Relaxed structures from a DFT study of the reaction As (adatom) + P (top layer) → As (top layer) + P (adatom) (an adatom's exchange into the top layer) on clean GaP(110)

They can include metastable forms and reference structures, such as a clean host or a free molecule. Learned potentials proposed many of the starting structures, and made any amorphous part.

A slab (AsGa30H12P30, net moment 1 μB), relaxed in r2SCAN+rVV10 with the first 24 atoms held:
73
Lattice="11.5332 0 0 0 10.8736 0 0 0 22.5" pbc="T T F"
H 1.922 3.625 6
H 5.767 3.625 6
H 9.611 3.625 6
H 1.922 9.062 6
H 5.767 9.062 6
H 9.611 9.062 6
H 0 0.534 6.114
H 3.844 0.534 6.114
H 7.689 0.534 6.114
H 0 5.97 6.114
H 3.844 5.97 6.114
H 7.689 5.97 6.114
P 0 1.359 7.282
P 3.844 1.359 7.282
P 7.689 1.359 7.282
Ga 1.922 2.718 7.282
Ga 5.767 2.718 7.282
Ga 9.611 2.718 7.282
P 0 6.796 7.282
P 3.844 6.796 7.282
P 7.689 6.796 7.282
Ga 1.922 8.155 7.282
Ga 5.767 8.155 7.282
Ga 9.611 8.155 7.282
P 1.917 4.008 9.214
P 5.771 4.008 9.214
P 9.611 3.998 9.231
Ga 3.844 5.362 9.152
Ga 7.696 5.374 9.181
Ga 11.526 5.374 9.181
P 1.914 9.461 9.212
P 5.775 9.461 9.212
P 9.611 9.451 9.219
Ga 3.844 10.806 9.174
Ga 7.697 10.813 9.182
Ga 11.525 10.813 9.181
P 3.844 6.786 11.041
P 3.844 1.248 11.126
Ga 1.906 2.6 11.087
Ga 5.783 2.6 11.087
Ga 9.611 2.615 11.13
P 7.706 6.739 11.124
P 11.516 6.739 11.124
Ga 1.895 8.111 11.118
Ga 5.794 8.111 11.118
P 7.692 1.238 11.152
P 11.531 1.237 11.152
Ga 9.611 8.143 11.159
Ga 3.845 5.31 12.838
P 1.916 4 12.946
P 5.773 4 12.945
P 9.611 4.007 13.035
Ga 0.001 5.354 13.057
Ga 7.688 5.354 13.057
P 1.927 9.432 13.1
P 5.762 9.432 13.099
P 9.611 9.526 13.124
Ga 3.845 10.839 13.144
Ga 0.037 0.024 13.238
Ga 7.652 0.025 13.239
Ga 1.767 7.651 14.581
Ga 5.924 7.651 14.581
Ga 9.611 7.709 14.553
Ga 9.61 2.321 14.652
Ga 2.07 2.589 14.814
Ga 5.616 2.593 14.816
As 3.846 6.42 15.084
P 3.844 1.113 15.166
P 0.081 1.317 15.231
P 7.606 1.319 15.231
P 7.761 6.471 15.179
P 11.462 6.472 15.18
P 3.846 4.195 15.957

A slab (AsGa30H12P30, net moment 1 μB), relaxed in r2SCAN+rVV10 with the first 24 atoms held:
73
Lattice="11.5332 0 0 0 10.8736 0 0 0 22.5" pbc="T T F"
H 1.922 3.625 6
H 5.767 3.625 6
H 9.611 3.625 6
H 1.922 9.062 6
H 5.767 9.062 6
H 9.611 9.062 6
H 0 0.534 6.114
H 3.844 0.534 6.114
H 7.689 0.534 6.114
H 0 5.97 6.114
H 3.844 5.97 6.114
H 7.689 5.97 6.114
P 0 1.359 7.282
P 3.844 1.359 7.282
P 7.689 1.359 7.282
Ga 1.922 2.718 7.282
Ga 5.767 2.718 7.282
Ga 9.611 2.718 7.282
P 0 6.796 7.282
P 3.844 6.796 7.282
P 7.689 6.796 7.282
Ga 1.922 8.155 7.282
Ga 5.767 8.155 7.282
Ga 9.611 8.155 7.282
P 1.914 4.023 9.211
P 5.776 4.023 9.213
P 9.612 4.014 9.221
Ga 3.845 5.368 9.175
Ga 7.697 5.377 9.182
Ga 11.524 5.376 9.182
P 1.917 9.442 9.213
P 5.773 9.444 9.214
P 9.61 9.434 9.231
Ga 3.845 10.797 9.151
Ga 7.697 10.812 9.181
Ga 11.526 10.809 9.18
P 3.847 1.349 11.04
P 7.708 1.3 11.128
P 11.515 1.303 11.121
Ga 1.897 2.672 11.116
Ga 5.796 2.674 11.118
P 3.844 6.684 11.127
Ga 1.904 8.037 11.088
Ga 5.782 8.036 11.087
Ga 9.61 8.05 11.131
Ga 9.611 2.706 11.161
P 7.69 6.672 11.155
P 11.529 6.673 11.154
Ga 3.846 10.745 12.838
P 1.918 9.436 12.946
P 5.773 9.435 12.947
P 9.615 9.443 13.037
P 1.928 3.994 13.099
P 5.76 3.993 13.102
P 9.611 4.088 13.128
Ga 3.844 5.403 13.145
Ga 0.004 10.791 13.054
Ga 7.691 10.787 13.059
Ga 0.039 5.462 13.243
Ga 7.652 5.456 13.243
Ga 1.759 2.216 14.579
Ga 5.913 2.208 14.582
Ga 9.607 2.268 14.553
Ga 9.616 7.757 14.654
Ga 2.074 8.034 14.819
Ga 5.619 8.019 14.809
As 3.836 0.979 15.085
P 7.757 1.034 15.18
P 11.459 1.031 15.179
P 3.845 6.548 15.168
P 0.086 6.755 15.236
P 7.611 6.752 15.231
P 3.838 9.628 15.961
